Simulation summary

Formula & Space group & System & Functional & Result \\
\hline
Sn$_3$S$_2$Se & P$\bar{3}$m1 & - & GGA-PBEsol & compression modulus 59 GPa \\
Ru3IrCo3 & P3m1 & -1% uniaxial strain along [0001] & PET-OMat-S (machine-learned potential) & strain energy per atom 1.532 meV/atom; applied uniaxial stress (σ > 0 for tension) -3.842 GPa \\
MoW$_3$S$_2$Se$_6$ & - & two-dimensional structure, under an in-plane biaxial strain of -1% & HSE06@PBE & calculated lowest direct band-gap energy E$_{dir}$ 2.079 eV \\
Cu$_2$InAlO$_4$ & C2/m & under biaxial strain of -0.5% in the (010) plane & PET-OMat-S (machine-learned potential) & strain energy per atom 0.658 meV/atom; mean in-plane stress σ$_∥$ (positive = tensile) -1.685 GPa \\